Calculated properties

With r²SCAN+rVV10, we obtain for the reaction Ta(NMe2)5 → C10H29N5Ta* + H* (by C-H scission; Ta(NMe2)5 = pentakis(dimethylamido)tantalum) on bare copper(111) (0.88 nm² periodic slab model) (remark: crowded by its periodic images) a C–H separation at the saddle point for the bond that breaks of 1.80 Å, a lower bound on the magnitude of the imaginary vibrational frequency at the transition state of 466 cm-1 and a zero-point correction to the TS energy referenced to the separated reactants of -0.18 eV.